Compound, Space group, Case, experimental value, Theory, Remark, Mean electron mass [m_e]
defect chalcopyrite ZnAl2Se4, -, -, -, DFT (r2SCAN), -, 0.22
β-GaN, -, uniaxial [001] strain of +2.25%, "unstrained GaN (zincblende, F-43m): electron mass 0.15 m_e", r²SCAN+D3(BJ), -, 0.17
Sr2TiPbO6, P4/mmm, -, -, DFT-PBE, doubtful: the gap is so narrow that the bands may be inverted, 0.19
SnSiO4, R-3m, at 4 gigapascals, -, DFT-PBEsol, -, 0.57
Ge2SSe, Pmn2_1, (010)-plane biaxial strain: +1.6%, -, rev-vdW-DF2, doubtful, 0.28
Al8As7Sb, Pm, uniaxial [010] strain of -1.2%, -, DFT (r2SCAN), doubtful, 0.31
MgCaO2, R-3m, -, -, GLLB-SC, -, 0.43
Cu2O, Pn-3m, -, electron mass 0.96 m_e, DFT (LDA), -, 0.97
InGaSe2, -, 2D slab, -, DFT (LDA), -, 0.15
ScGaGeSiO7, P1, (001)-plane biaxial strain: -1%, -, DFT-PBEsol, -, 0.44
GeSi4C5, R3m, lattice parameters set to SnSi4C5 values, -, GFN1-xTB (tight binding), -, 0.59
HfGeO4, P2/c, -, -, DFT (LDA), -, 0.57